First-principles data

1. hexagonal RbVCl$_3$ (P6$_3$/mmc, hexagonal): DFT-r2SCAN maximum site-projected spin moment 2.650 μ_B; vs lab value: ordered moment = 2.3 μB (for V, extrapolated to 0 K)
2. cubic EuB$_6$ (Pm$\bar{3}$m, cubic): DFT-PBEsol maximum site-projected spin moment 6.633 μ_B
3. WSSe, neutral S$_\text{W}$ in a sheet, periodic cell with 36 atoms: DFT-PBE maximum site-projected spin moment 0.174 μ_B
4. orthorhombic perovskite CaMnO$_3$(100) surface, 7.9 Å thin film: DFT-PBEsol (remark: not the ground state) maximum site-projected spin moment 2.260 μ_B
5. CrSBr, 2D sheet: DFT-PBEsol maximum site-projected spin moment 2.722 μ_B
6. EuF2 (Fm-3m): HSE03 maximum site-projected spin moment 6.734 μ_B
7. orthorhombic LiCr$_3$O$_8$ (Pnnm, orthorhombic): optB88-vdW+U (remark: not the ground state) maximum site-projected spin moment 2.815 μ_B
8. rhombohedral CrF$_3$(10$\bar{1}$0) surface (R$\bar{3}$c, rhombohedral), 4.3 Å thin film: DFT-PBEsol maximum site-projected spin moment 2.355 μ_B
9. rhombohedral RuFeCl$_6$ (R3, rhombohedral), 2D sheet, 2-layer-thick film: DFT (LDA) maximum site-projected spin moment 3.640 μ_B
10. triclinic MnSb$_2$F$_{12}$ (P$\bar{1}$, triclinic), 2D sheet, 1L nanosheet: r²SCAN+rVV10 maximum site-projected spin moment 4.245 μ_B
11. MnPtSeS$_3$, 2D sheet: DFT-PBE maximum site-projected spin moment 2.984 μ_B, mixing energy relative to isostructural MnPtS$_4$ and MnPtSe$_4$ sheets 3.832 meV atom⁻¹
12. TiVO4 (Cm): DFT-PBE maximum site-projected spin moment 1.103 μ_B